Q: What does r2SCAN+D4 give for HgIBr [P2_13]?
A: The magnetic moment is 0.00 μB/atom.

Task: estimate the r2SCAN meta-GGA result for Ni2SnS2 [Pbcn].
Answer: magnetic moment 0.00 μB/atom

Task: estimate the r2SCAN meta-GGA result for Zr3Ag [Pm-3n].
Answer: density 7.42 g/cm³, energy above competing phases 65 meV/atom, cohesive energy 4.99 eV/atom and states at Fermi level 1.26 per eV per atom

Q: What does r2SCAN meta-GGA give for the (110) surface of Sc2OsRh [Fm-3m]?
A: The work function is 4.14 eV.